{"formula": "YLa₂Ag", "sg": "P4mm", "xc": "rMS-RPBEl", "formation energy [eV/atom]": -0.1}
{"formula": "P₂Te₂SeS", "sg": "P-1", "xc": "hybrid DFT (HSE06)", "calculated band gap [eV]": 0.9}
{"formula": "LuZr3N4", "sg": "Pm-3m", "xc": "hybrid DFT (HSE06)", "density of states within about 0.2 eV of the Fermi level [states/eV per atom]": 0.216}
{"formula": "Ni₂Pt₂Cr", "sg": "C2/m", "xc": "DFT (r2SCAN)", "remark": "not the ground state; without LO-TO splitting", "highest zone-center phonon frequency [cm-1]": 254}
{"formula": "B4 MgSe", "case": "under biaxial strain of +2% in the (0001) plane", "xc": "DFT (PBEsol)", "static dielectric constant": 8}
{"formula": "TiGeO₄", "sg": "I-4m2", "case": "under biaxial strain of -3.6% in the (110) plane", "xc": "HISS", "calculated band gap [eV]": 4.8}
{"formula": "InYOSe₂", "sg": "P4/nmm", "xc": "DFT (PBEsol)", "mean electron effective mass [m_e]": 0.16}
{"formula": "CoFrF₆", "sg": "R-3", "xc": "DFT (r2SCAN)", "remark": "without LO-TO splitting", "highest zone-center phonon frequency [cm-1]": 871}